Simulation summary

r2SCAN predicts that monoclinic BaLa5In6 [No. 10] has a width of hyperbolic range of 0.00 eV and a mean interband ε2 from 800 to 2500 nm of 36.